Calculations on an interstitial F atom at the interface between C54-TiSi₂(311) and the Si(111) substrate (0.43 × 10¹⁴ atoms per square centimeter) with r²SCAN (remark: another sort of site lies lower; the contact is strongly strained; an idealized interface; this method failed its lab check) yield an E(impurity at interface) − E(impurity in bulk Si) of -1.36 eV and an E_seg (bulk C54-TiSi₂ → interface) of -2.06 eV.
With r²SCAN, we obtain for B substituting for Si at the TiN(111)/4H-SiC(0001) interface (0.76 × 10¹⁴ atoms per square centimeter) (remark: the reference site may not be converged; an idealized interface; this method failed its lab check on Si and Ge) an interface segregation energy relative to bulk 4H-SiC of -0.31 eV.
Calculations on Te replacing Si at the interface between Si(001) and SiO₂, graded interface structure (0.42 × 10¹⁴ atoms per square centimeter) with r²SCAN (remark: another sort of site lies lower; an idealized interface; this method failed its lab check) yield an E(impurity at interface) − E(impurity in bulk Si) of -0.78 eV and a ΔV_dopant (electron energy, SiO₂ − Si) of -0.02 eV.
With r²SCAN, we obtain for interstitial Na at the Si₀.₇₅Ge₀.₂₅/Si(110) interface (0.6 × 10¹⁴ atoms per square centimeter) (remark: the alloy is an ordered stand-in) an E(impurity at interface) − E(impurity in bulk Si) of -0.17 eV and an interfacial segregation energy relative to bulk Si₀.₇₅Ge₀.₂₅ of 0.02 eV.